DFT-r2SCAN gives a sheet of In2Ga2S3Te3 (remark: doubtful) an ionization potential (IP) of 5.22 eV.